{"formula": "BaCaZnAs2", "sg": "Cmc21", "xc": "HSE06", "unit-cell edge length a [angstrom]": 4.353, "b [angstrom]": 17.31, "c-axis lattice parameter [angstrom]": 7.130, "mass density [g/cm3]": 4.854, "mean distance to the closest neighbouring atom [angstrom]": 2.804, "minimum atomic pair distance r_min [angstrom]": 2.568}
{"formula": "TiWCoPt", "sg": "Pmmm", "xc": "r²SCAN", "unit-cell edge length a [angstrom]": 3.664, "b [angstrom]": 3.862, "c-axis lattice parameter [angstrom]": 3.954}
{"formula": "SrLaAs2O8", "sg": "#82", "case": "substitutional Sn impurity at the As site (site 1 of 2), 1 out of 4", "xc": "r²SCAN", "unit-cell edge length a [angstrom]": 5.303, "c-axis lattice parameter [angstrom]": 11.93, "⟨d⟩ from the doped site to its 4 NNs [angstrom]": 1.957, "volume change per atom [%]": 2.790}
{"formula": "YLuF6", "sg": "Fm-3m", "xc": "r²SCAN", "unit-cell edge length a [angstrom]": 8.628, "mass density [g/cm3]": 3.908, "mean distance to the closest neighbouring atom [angstrom]": 2.144, "average distance between F and its 2 nearest neighbours [angstrom]": 2.157}
{"formula": "mitrofanovite Pt3Te4", "sg": "#166", "case": "substitutional Rh impurity at the Pt site (next to 3 Pt and 3 Te), 8.33% Rh-doped", "xc": "r²SCAN", "unit-cell edge length a [angstrom]": 4.008, "c-axis lattice parameter [angstrom]": 36.82, "⟨d⟩ from the doped site to its 6 NNs [angstrom]": 2.656, "volume change per atom [%]": -0.261}
{"formula": "rock-salt InN", "sg": "Fm-3m", "case": "Pt substituting for In, 1 in 16", "xc": "r²SCAN", "unit-cell edge length a [angstrom]": 4.660, "⟨d⟩ from the doped site to its 6 NNs [angstrom]": 2.211, "volume change per atom [%]": -0.140}
{"formula": "TlIn4I5", "sg": "#12", "case": "substitutional Cd impurity at the In site (site 2 of 2), 1 out of 12", "xc": "r²SCAN", "unit-cell edge length a [angstrom]": 8.521, "b [angstrom]": 4.925, "c-axis lattice parameter [angstrom]": 20.30, "⟨d⟩ from the doped site to its 6 NNs [angstrom]": 3.335, "volume change per atom [%]": -1.337}
{"formula": "MgHf2C", "sg": "R3m", "case": "Cl substituting for C, 1 in 7", "xc": "r²SCAN", "unit-cell edge length a [angstrom]": 3.314, "c-axis lattice parameter [angstrom]": 23.34, "⟨d⟩ from the doped site to its 6 NNs [angstrom]": 2.448, "volume change per atom [%]": 1.467}
{"formula": "tetradymite-type Sb2SeTe2", "case": "substitutional Y impurity at the Sb site, 1 out of 14", "xc": "HSE06+D3", "unit-cell edge length a [angstrom]": 4.181, "c-axis lattice parameter [angstrom]": 30.45, "⟨d⟩ from the doped site to its 6 NNs [angstrom]": 2.961, "volume change per atom [%]": 0.888}
{"formula": "Pb7Sn2", "sg": "#162", "xc": "r²SCAN", "unit-cell edge length a [angstrom]": 6.073, "c-axis lattice parameter [angstrom]": 8.571, "mass density [g/cm3]": 10.24, "mean distance to the closest neighbouring atom [angstrom]": 3.441, "average distance between Sn and its 12 nearest neighbours [angstrom]": 3.473}
{"formula": "rhombohedral LaGaO3", "sg": "R-3c", "xc": "HSE06", "unit-cell edge length a [angstrom]": 5.526, "c-axis lattice parameter [angstrom]": 13.32, "expt.": "a = 5.579, c = 13.54 Å (high-temperature, LaAlO3 type, high-temperature phase, hexagonal axes)"}
{"formula": "CrCo3", "sg": "I4/mmm", "xc": "PBEsol", "remark": "doubtful", "unit-cell edge length a [angstrom]": 3.450, "c-axis lattice parameter [angstrom]": 6.895, "mass density [g/cm3]": 9.256, "mean distance to the closest neighbouring atom [angstrom]": 2.439, "minimum atomic pair distance r_min [angstrom]": 2.439}
{"formula": "Ag2ZnSiS4", "sg": "Pc", "case": "O substituting for S (site 2 of 4), 1 in 16", "xc": "HSE06", "unit-cell edge length a [angstrom]": 6.360, "b [angstrom]": 6.538, "c-axis lattice parameter [angstrom]": 10.12, "⟨d⟩ from the doped site to its 4 NNs [angstrom]": 2.322, "volume change per atom [%]": -1.318}
{"formula": "beta-indium(II) selenide", "sg": "#194", "case": "substitutional Ir impurity at the Se site, 1 out of 16", "xc": "r2SCAN+D3(BJ)", "unit-cell edge length a [angstrom]": 4.033, "c-axis lattice parameter [angstrom]": 16.18, "⟨d⟩ from the doped site to its 3 NNs [angstrom]": 2.612, "volume change per atom [%]": -4.416}
{"formula": "CuIn5S4Se4", "sg": "#111", "case": "substitutional P impurity at the Se site, 1 out of 8", "xc": "r²SCAN", "unit-cell edge length a [angstrom]": 5.691, "c-axis lattice parameter [angstrom]": 11.35, "⟨d⟩ from the doped site to its 3 NNs [angstrom]": 2.504, "volume change per atom [%]": -0.785}
{"formula": "VTaO4", "sg": "#119", "case": "substitutional Cd impurity at the vanadium site, 1 out of 5", "xc": "r²SCAN", "unit-cell edge length a [angstrom]": 3.910, "c-axis lattice parameter [angstrom]": 9.880, "⟨d⟩ from the doped site to its 6 NNs [angstrom]": 2.235, "volume change per atom [%]": 3.721}
{"formula": "CaCo3B2", "sg": "P6/mmm", "xc": "r²SCAN", "unit-cell edge length a [angstrom]": 5.167, "c-axis lattice parameter [angstrom]": 2.740}
{"formula": "Ga7P6As", "sg": "#146", "case": "substitutional Si impurity at the Ga site (site 3 of 3), 1 out of 14", "xc": "r²SCAN", "unit-cell edge length a [angstrom]": 10.23, "c-axis lattice parameter [angstrom]": 9.467, "⟨d⟩ from the doped site to its 4 NNs [angstrom]": 2.302, "volume change per atom [%]": -0.818}
{"formula": "ordered Si0.5Ge0.5", "sg": "#51", "case": "substitutional Sb impurity at the Si site, 1 out of 16", "xc": "r²SCAN", "unit-cell edge length a [angstrom]": 3.939, "b [angstrom]": 3.940, "c-axis lattice parameter [angstrom]": 5.586, "⟨d⟩ from the doped site to its 4 NNs [angstrom]": 2.607, "volume change per atom [%]": 1.619}
{"formula": "Sc3NiGa3Si2", "sg": "#157", "xc": "r²SCAN", "unit-cell edge length a [angstrom]": 6.527, "c-axis lattice parameter [angstrom]": 3.950}
{"formula": "FrRuF6", "sg": "#166", "xc": "HSE06", "unit-cell edge length a [angstrom]": 8.258, "c-axis lattice parameter [angstrom]": 8.346}
{"formula": "ordered Rb1.5K0.5ZnSn", "sg": "#6", "case": "substitutional Cs impurity at the Rb site (site 3 of 3), 1 out of 12", "xc": "r²SCAN", "unit-cell edge length a [angstrom]": 6.797, "b [angstrom]": 6.627, "c-axis lattice parameter [angstrom]": 7.230, "⟨d⟩ from the doped site to its 15 NNs [angstrom]": 4.107, "volume change per atom [%]": 0.702}
{"formula": "Rb2PtBr2I4", "sg": "#139", "xc": "r²SCAN", "unit-cell edge length a [angstrom]": 7.934, "c-axis lattice parameter [angstrom]": 10.93}
{"formula": "Pd8InGa2", "sg": "#71", "xc": "r²SCAN", "unit-cell edge length a [angstrom]": 4.072, "b [angstrom]": 6.880, "c-axis lattice parameter [angstrom]": 12.20}
{"formula": "Nb2Te3", "sg": "#11", "xc": "r²SCAN", "unit-cell edge length a [angstrom]": 7.178, "b [angstrom]": 3.684, "c-axis lattice parameter [angstrom]": 9.934, "mass density [g/cm3]": 7.472, "mean distance to the closest neighbouring atom [angstrom]": 2.762, "interaxial angle β in the conventional cell [degrees]": 105.8}
{"formula": "TaRh2Ga", "sg": "#123", "xc": "r²SCAN", "unit-cell edge length a [angstrom]": 2.883, "c-axis lattice parameter [angstrom]": 6.993, "mass density [g/cm3]": 13.04, "mean distance to the closest neighbouring atom [angstrom]": 2.638, "minimum atomic pair distance r_min [angstrom]": 2.589}
{"formula": "β1-K2ThF6", "xc": "r²SCAN", "unit-cell edge length a [angstrom]": 6.561, "c-axis lattice parameter [angstrom]": 3.818, "expt.": "a = 6.565, c = 3.815 Å (β1, hexagonal)"}
{"formula": "ordered Sn0.375Ge0.3125Si0.3125", "sg": "#156", "case": "substitutional Ga impurity at the Ge site (site 3 of 5), 1 out of 15", "xc": "r²SCAN", "unit-cell edge length a [angstrom]": 4.183, "c-axis lattice parameter [angstrom]": 27.68, "⟨d⟩ from the doped site to its 4 NNs [angstrom]": 2.589, "volume change per atom [%]": -0.132}
{"formula": "NiAu4", "sg": "#87", "xc": "r²SCAN", "unit-cell edge length a [angstrom]": 6.420, "c-axis lattice parameter [angstrom]": 3.928, "mass density [g/cm3]": 17.37, "mean distance to the closest neighbouring atom [angstrom]": 2.796, "minimum atomic pair distance r_min [angstrom]": 2.796}
{"formula": "ordered Cs2S0.5Se0.5", "sg": "#166", "xc": "r²SCAN", "unit-cell edge length a [angstrom]": 5.870, "c-axis lattice parameter [angstrom]": 28.78}
{"formula": "Ti3PtC2", "sg": "#194", "case": "substitutional N impurity at the C site, 1 out of 16", "xc": "r²SCAN", "unit-cell edge length a [angstrom]": 3.037, "c-axis lattice parameter [angstrom]": 18.17, "⟨d⟩ from the doped site to its 6 NNs [angstrom]": 2.126, "volume change per atom [%]": -0.292}
{"formula": "ordered Zr0.5Ti0.5TaN2", "sg": "#25", "xc": "r²SCAN", "unit-cell edge length a [angstrom]": 3.003, "b [angstrom]": 5.450, "c-axis lattice parameter [angstrom]": 5.226}